HSE06 predicts that Hf3O8Rb2 [P-1] has a static permittivity of 12.3.

a photodiode's simulation (drift-diffusion, with HSE06's gap and AMSET on r²SCAN's bands) predicts that lead bismuth oxide (PbBi12O20) [I23] (wavelength: 248, thickness: 2000, diameter: 50, bias: 3, gap: HSE06, bands: semilocal) has a photodiode bandwidth of 0.48 GHz, a quantum efficiency at 248 nm of 100 %, a bandwidth-efficiency product of 0.48 GHz and a saturation current density of 102.2 A/cm².

a learned potential, on a structure that the potential relaxed and DFT didn't gives Ge4Re3Te3 [Im-3m] a volume by a learned potential, on a structure that it relaxed and DFT didn't of 18.82 Å³ per atom, a formation energy by a learned potential, on a structure that it relaxed and DFT didn't of 0.085 eV per atom and an energy above rivals by a learned potential, on a structure that it relaxed and DFT didn't of 168 meV per atom.

r2SCAN gives W2ReTc [P42/mmc] a density of 17.60 g/cm³, a cohesive energy of 7.36 eV/atom and a states at Fermi level of 0.856 per eV per atom.

r²SCAN+rVV10 gives CdCs2GeTe4 [Pca2_1] a shear modulus of 8 GPa and a Young's modulus of 22 GPa.

r²SCAN+rVV10 gives Sc2O [Pn-3m] a shear modulus of 33 GPa and a Young's modulus of 90 GPa.

r²SCAN+rVV10 gives the K-Sr-Sn-Bi compound K4Sr28Sn11Bi28 [P222] a net moment of 0.00 μB/atom.

DD-r²SCANH with spin-orbit coupling predicts that ilmenite-type GeO3Zn has a computed band gap of 5.61 eV.

r²SCAN0 gives Cs2Hf3O8 [P2_1/m] a static permittivity of 9.1.

HSE06 predicts that HfTi2O6 [P21/c] (no spin) has an energy of formation of -3.28 eV/atom.

r²SCAN, from the optical spectrum predicts that Li3N6O10Y13 [R3m] has a plasma energy of the free electrons of 3.08 eV.

HSE06 gives gahnite (Al2O4Zn) (temperature: 300) a lattice thermal conductivity in its best direction at 300 K by the Boltzmann equation in HSE06 of 29.38 W/(m K), a mean lattice thermal conductivity with one isotope of each element at 300 K by the Boltzmann equation in HSE06 of 30.36 W/(m K), a share of the heat-carrying phonons' scattering that is by four-phonon collisions at 300 K by the Boltzmann equation in HSE06 of 2.5 %, a free path beyond which half of the heat is carried at 300 K by the Boltzmann equation in HSE06 of 115.4 nm, a lattice thermal conductivity along a at 300 K by the Boltzmann equation in HSE06 of 29.38 W/(m K) and a lattice thermal conductivity along b at 300 K by the Boltzmann equation in HSE06 of 29.38 W/(m K). When it is measured, the thermal conductivity is 27.3 W/(m K) (ceramic, 97.0% dense, xenon flash).

HSE06, on the structure from r²SCAN, of the electrons alone, at long wavelengths predicts that GdBiCr2O6 [Pmc21] has a birefringence in HSE06 of 0.039 and a refractive index in HSE06 of 2.350.

r2SCAN predicts that the (041) surface of CaMnB4 [Pbam] has a work function of 3.84 eV.

HSE06 predicts that BiO6PtSb [P312] has a computed band gap of 2.51 eV.

r²SCAN+rVV10 gives CdS4Sb2 [C2/m] an energy of formation of -0.43 eV/atom.